DFT results

## near-interfacial V_O in an amorphous HfO2/InGaZn4O7 bilayer, both layers amorphous, 0.6 Å into the amorphous InGaZn4O7 from interface 1, total charge 0, reaction: the O vacancy + H2 → 2 H on its cations
HSE06 results
remark: one path at one site in one model; the H2 is bound to the site; the products have a lower arrangement; not checked against measurements
energy of the final state relative to the neutral site alone and H2 in the gas: -0.03 eV

## O vacancy near the interface of amorphous Al2O3 on cubic bixbyite In2O3(001), 2.4 Å into the bixbyite In2O3 from interface 1, total charge 0, reaction: the O vacancy + H2 → 2 H on its cations
HISS results
remark: one path at one site in one model; the products have a lower arrangement; not checked against measurements
energy of the final state relative to the neutral site alone and H2 in the gas: 0.23 eV

## near-interfacial V_O in an amorphous Al2O3/InGa3Zn2O8 bilayer, both layers amorphous, 1.2 Å into the amorphous Al2O3 from interface 1, total charge 0, reaction: the O vacancy + H2 → 2 H on its cations
RPBE results
remark: one path at one site in one model; the products have a lower arrangement; not checked against measurements
energy of the final state relative to the neutral site alone and H2 in the gas: 0.95 eV

## an O vacancy near the interface of amorphous HfO2 on amorphous Al2O3, 0.1 Å into the amorphous Al2O3 from interface 1, total charge 0, reaction: the O vacancy + H2 → 2 H on its cations
HSE06 results
remark: one path at one site in one model; may include a change elsewhere in the stack; not checked against measurements
energy of the final state relative to the neutral site alone and H2 in the gas: -1.61 eV